r²SCAN on r²SCAN+rVV10 geometries run on unsupported (111) nanosheet comprising 5 cationic layers of m-ZrO₂ (P21/c), 49 Å² surface cell, 5 H₂O added to each of the top and bottom faces (remark: the same calculation in r2SCAN+rVV10 missed its lab check) finished: surface energy (mean of both faces, relative to the crystal and free H2O at 0 K) = -0.4 J/m2, energy change from the bare film (per H2O taken up, negative if favorable) = -1.097 eV
PBEsol on r²SCAN+rVV10 geometries run on unsupported (100) nanosheet comprising 3 cationic layers of m-HfO₂ (P21/c), nothing adsorbed on either face (remark: not checked against measurements; it may have no barrier to the lower form; only metastable) finished: surface energy (mean of both faces) = 2.2 J/m2, energy relative to the bulk monoclinic (P21/c) phase = 1236.9 meV per cation, magnitude of the difference between its faces' vacuum levels = 1.05 eV